Computed values

Crystal & Method & Remark & Calculated electronic band gap of the insulating layer [eV] \\
\hline
MoS$_2$ monolayer/Ta$_{0.6}$Sc$_{0.4}$O$_{2.1}$ interface & dielectric-dependent PBE0 & a learned potential made the glass; this method failed its lab check & 5.886 \\
amorphous Hf0.6La0.4O1.8 on 4H-SiC & dielectric-dependent PBE0 & a learned potential made the glass & 5.833 \\
amorphous In0.8Mg0.2O1.4 on GaN & dielectric-dependent PBE0 & a learned potential made the glass & 2.831 \\
InP/Si$_{0.6}$Nb$_{0.4}$O$_{2.2}$ interface & dielectric-dependent PBE0 & a learned potential made the glass; this method failed its lab check & 6.665 \\
4H-SiC/Si$_{0.8}$Hf$_{0.2}$O$_2$ interface & dielectric-dependent PBE0 & a learned potential made the glass & 8.956 \\
GaN/B$_{0.9}$Sc$_{0.1}$O$_{1.5}$ interface & dielectric-dependent PBE0 & a learned potential made the glass & 9.900 \\
GaN/Hf$_{0.8}$Ba$_{0.2}$O$_{1.8}$ interface & dielectric-dependent PBE0 & a learned potential made the glass & 6.157 \\
amorphous Sc0.7Ta0.3O1.8 on Si & dielectric-dependent PBE0 & a learned potential made the glass; this method failed its lab check & 5.849 \\
GaN/B$_{0.6}$Lu$_{0.4}$O$_{1.5}$ interface & dielectric-dependent PBE0 & a learned potential made the glass & 7.642 \\
Si/Al$_2$Si$_2$O$_7$ interface & dielectric-dependent PBE0 & a learned potential made the glass; this method failed its lab check & 8.555 \\
InAs/Ta$_{0.6}$Zn$_{0.4}$O$_{1.9}$ interface & dielectric-dependent PBE0 & a learned potential made the glass; this method failed its lab check & 5.710 \\
GaSb/P$_{0.7}$Al$_{0.3}$O$_{2.2}$ interface & dielectric-dependent PBE0 & a learned potential made the glass; this method failed its lab check & 9.143 \\
amorphous B2O3 on monolayer MoSe2 & dielectric-dependent PBE0 & a learned potential made the glass; this method failed its lab check & 10.383 \\
MoTe$_2$ monolayer/AlO$_{1.29}$N$_{0.14}$ interface & dielectric-dependent PBE0 & a learned potential made the glass; this method failed its lab check & 6.480 \\
4H-SiC/Nb$_{0.8}$Ta$_{0.2}$O$_{2.5}$ interface & dielectric-dependent PBE0 & a learned potential made the glass & 5.128 \\
GaSb/Si$_{0.9}$Mg$_{0.1}$O$_{1.9}$ interface & dielectric-dependent PBE0 & a learned potential made the glass; this method failed its lab check & 8.868 \\
4H-SiC/Si$_{0.6}$Zn$_{0.4}$O$_{1.6}$ interface & dielectric-dependent PBE0 & a learned potential made the glass & 7.017 \\
Ge/Sc$_{0.9}$Si$_{0.1}$O$_{1.55}$ interface & dielectric-dependent PBE0 & a learned potential made the glass; this method failed its lab check & 6.165 \\
Si/Hf$_{0.8}$Mg$_{0.2}$O$_{1.1}$N$_{0.47}$ interface & dielectric-dependent PBE0 & a learned potential made the glass; this method failed its lab check & 4.487 \\
GaN/TaYO$_4$ interface & dielectric-dependent PBE0 & a learned potential made the glass & 5.933 \\
amorphous BaTiO3 on GaN & dielectric-dependent PBE0 & a learned potential made the glass & 5.890 \\
WSe$_2$ monolayer/Tm$_2$O$_3$ interface & dielectric-dependent PBE0 & a learned potential made the glass; this method failed its lab check; 4f levels left out & 5.657 \\
SiGe/Ga$_{0.7}$Ta$_{0.3}$O$_{1.54}$N$_{0.17}$ interface & dielectric-dependent PBE0 & a learned potential made the glass; this method failed its lab check & 4.976 \\
amorphous Nb0.9Ti0.1O2.45 on SiGe & dielectric-dependent PBE0 & a learned potential made the glass; this method failed its lab check & 5.404 \\